First-principles data

compound & symmetry & system & experiment & method & result \\
\hline
HfFeAl & Cmcm & - & - & DFT-r2SCAN & average volume per atom 15.7 Å3/atom \\
half-Heusler LiMgSb(110) & - & - & - & DFT-r2SCAN & ionisation energy 5.34 eV \\
stannite Cu2HgGeTe4 & I-42m & - & density = 6.743 g/cm³ (tetragonal, calculated from X-ray cell) & r2SCAN+rVV10 & theoretical density 6.71 g/cc; energy above the convex hull of competing phases 1 meV per atom; atomisation energy per atom 3.01 eV/atom; density of states at the Fermi level 0.03 per eV per atom \\
Bi$_2$O$_2$(SO$_4$) & C2/c & - & - & DFT-r2SCAN & elongation of the equilibrium morphology 1.223; flatness of the Wulff construction 1.03; relative area of the most exposed facet family in the Wulff construction 29 %; mean specific surface energy of the Wulff polyhedron 0.44 J m⁻²; E$_{form}$ (5 nm NP) -1.433 eV/atom; sphericity of the Wulff shape 0.93 \\
GaGeO$_3$ & P-31m & neutral v$_{O}$ defect, O-rich chemical potentials & - & DFT-HSE06 & energy of formation 4.11 eV \\
ZrNbO$_4$F & P222$_1$ & - & - & r2SCAN+rVV10 & ΔE$_f$ -3.38 eV/atom \\
MoIn$_3$Al$_8$Sb$_{12}$ & P1 & - & - & r2SCANh & average volume per atom 30.6 Å3/atom \\
BaMg$_2$O$_3$ & C2/m & - & - & DFT-r2SCAN & average volume per atom 16.0 Å3/atom \\
Co2P2O7 & P21/c & - & - & r2SCAN+U & bulk modulus 120 GPa \\
Ba$_2$CdS$_3$ & Pnma & neutral v$_{S}$ defect & - & r2SCAN+rVV10 & ΔM$_{tot}$ per vacancy 0.00 μ_B \\
Hg$_2$ZnTe$_3$ & Cc & - & - & r2SCANh & average volume per atom 32.7 Å3/atom \\
Pd5Te & C2/m & - & - & DFT-r2SCAN & E$_{surf}$ for the lowest-energy termination of the most easily formed face 0.78 J m⁻²; WF of the most easily formed facet in its most stable termination 4.78 eV \\